Simulation summary

| Crystal | System | Theory | Remark | Result |
|---|---|---|---|---|
| free pair of neutral germanium and hafnium atoms | lowest-energy electronic solution found, classical scattering integral over the repulsive part of the pair potential, energy as ECM | scalar-relativistic MP2 | not checked against measurements; less sure, as one determinant describes the pair poorly | elastic momentum-transfer cross section Qm at 100 eV 4.53 Å² |
| an isolated pair of neutral Ga and Rb atoms | lowest electronic state found, classical scattering by the repulsive part of the potential, by centre-of-mass energy | scalar-relativistic CCSD(T) | not checked against measurements | elastic momentum-transfer cross section Qm at 100 eV 4.28 Å²; elastic momentum-transfer cross section Qm at 300 eV 2.55 Å²; elastic momentum-transfer cross section Qm at 1000 eV 1.40 Å²; elastic momentum-transfer cross section Qm at 3000 eV 0.735 Å² |
| free pair of neutral cesium and osmium atoms | lowest-energy electronic solution found, classical scattering integral over the repulsive part of the pair potential, energy as ECM | scalar-relativistic PBE0 | not checked against measurements | elastic momentum-transfer cross section Qm at 100 eV 5.74 Å²; elastic momentum-transfer cross section Qm at 300 eV 3.81 Å²; elastic momentum-transfer cross section Qm at 1000 eV 2.22 Å²; elastic momentum-transfer cross section Qm at 3000 eV 1.25 Å² |
| free pair of neutral arsenic and niobium atoms | lowest-energy electronic solution found, classical scattering integral over the repulsive part of the pair potential, energy as ECM | scalar-relativistic ωB97M-V | not checked against measurements | elastic momentum-transfer cross section Qm at 100 eV 4.51 Å²; elastic momentum-transfer cross section Qm at 300 eV 2.78 Å²; elastic momentum-transfer cross section Qm at 1000 eV 1.48 Å²; elastic momentum-transfer cross section Qm at 3000 eV 0.797 Å² |
| free pair of neutral gallium and indium atoms | lowest-energy electronic solution found, classical scattering integral over the repulsive part of the pair potential, energy as ECM | scalar-relativistic ωB97M-V | not checked against measurements | elastic momentum-transfer cross section Qm at 100 eV 4.48 Å²; elastic momentum-transfer cross section Qm at 300 eV 2.89 Å²; elastic momentum-transfer cross section Qm at 1000 eV 1.57 Å²; elastic momentum-transfer cross section Qm at 3000 eV 0.830 Å² |
| an isolated pair of neutral P and Ag atoms | lowest electronic state found, classical scattering by the repulsive part of the potential, by centre-of-mass energy | scalar-relativistic PBE0 | not checked against measurements | elastic momentum-transfer cross section Qm at 100 eV 3.71 Å²; elastic momentum-transfer cross section Qm at 300 eV 2.33 Å²; elastic momentum-transfer cross section Qm at 1000 eV 1.21 Å²; elastic momentum-transfer cross section Qm at 3000 eV 0.582 Å² |
| free pair of neutral rubidium and cesium atoms | lowest-energy electronic solution found, classical scattering integral over the repulsive part of the pair potential, energy as ECM | scalar-relativistic PBE0 | not checked against measurements | elastic momentum-transfer cross section Qm at 100 eV 6.21 Å²; elastic momentum-transfer cross section Qm at 300 eV 3.63 Å²; elastic momentum-transfer cross section Qm at 1000 eV 1.90 Å²; elastic momentum-transfer cross section Qm at 3000 eV 0.995 Å² |
| free pair of neutral oxygen and hafnium atoms | lowest-energy electronic solution found, classical scattering integral over the repulsive part of the pair potential, energy as ECM | scalar-relativistic MP2 | not checked against measurements | elastic momentum-transfer cross section Qm at 100 eV 2.68 Å²; elastic momentum-transfer cross section Qm at 300 eV 1.70 Å²; elastic momentum-transfer cross section Qm at 1000 eV 0.898 Å²; elastic momentum-transfer cross section Qm at 3000 eV 0.438 Å² |